DFT results

We ran r²SCAN on LiAlS₂ (lithium aluminum disulfide) (space group P3m1) and found that its lowest optical phonon at the zone centre (negative if imaginary) is 152.0 cm⁻¹, its mean lattice thermal conductivity at 300 K is 7.478 W/(m K), its lattice thermal conductivity across the c axis at 300 K is 8.593 W/(m K), its lattice thermal conductivity along the c axis at 300 K is 5.247 W/(m K) and its mean lattice thermal conductivity at 300 K with a single isotope of each element is 7.528 W/(m K).

When NaCu₂PSe₄ (space group I4̄2m) is calculated with PET-MAD-S 1.6+D3(BJ) (machine-learned potential), the lowest optical phonon at the zone centre (negative if imaginary) is 40.71 cm⁻¹.

When Ba₂LaSbO₆ (space group Fm3̄m) is calculated with MACE-MPA-0 (machine-learned potential), the lowest optical phonon at the zone centre (negative if imaginary) is -104.6 cm⁻¹.

When ordered ZnGePSb₀.₅As₀.₅ (space group P1) (+0.8% biaxial strain in the (001) plane) is calculated with PBEsol, the lowest optical phonon at the zone centre (negative if imaginary) is 68.66 cm⁻¹.

When VInO₂ (space group R3̄m) is calculated with PBEsol, the lowest optical phonon at the zone centre (negative if imaginary) is 52.13 cm⁻¹.

When ordered MgS₀.₅Se₀.₅ (space group R3̄m) (-1% biaxial strain in the (0001) plane) is calculated with PBEsol, the lowest optical phonon at the zone centre (negative if imaginary) is 140.2 cm⁻¹, the mean lattice thermal conductivity at 300 K is 6.442 W/(m K), the lattice thermal conductivity across the c axis at 300 K is 6.350 W/(m K), the lattice thermal conductivity along the c axis at 300 K is 6.626 W/(m K) and the mean lattice thermal conductivity at 300 K with a single isotope of each element is 6.657 W/(m K).

We ran SevenNet-l3i5 (machine-learned potential) on Mg₂Er (space group Fd3̄m) and found that its lowest optical phonon at the zone centre (negative if imaginary) is 62.54 cm⁻¹.

We ran PBEsol on CaCu4P2 (space group R-3m) and found that its lowest optical phonon at the zone centre (negative if imaginary) is 95.31 cm⁻¹.

When Pb₅SnS₄Se₂ (space group P3̄m1) (+2.4% biaxial strain in the (11-20) plane, other dimensions held) is calculated with PBEsol, the lowest optical phonon at the zone centre (negative if imaginary) is -53.97 cm⁻¹.

When ordered Cs₀.₇₅Rb₀.₂₅Cl (space group Cmmm) is calculated with PET-OMat-S (machine-learned potential), the lowest optical phonon at the zone centre (negative if imaginary) is 32.33 cm⁻¹.

We ran PBEsol on ordered Si₀.₁₂₅Ge₀.₈₇₅ (space group Pmm2) and found that its lowest optical phonon at the zone centre (negative if imaginary) is 71.23 cm⁻¹, its mean lattice thermal conductivity at 300 K is 36.22 W/(m K) and its mean lattice thermal conductivity at 300 K with a single isotope of each element is 40.13 W/(m K).

We ran PET-OMAD-S (machine-learned potential) on LaPt₂Si (space group R3̄m) and found that its lowest optical phonon at the zone centre (negative if imaginary) is 72.55 cm⁻¹.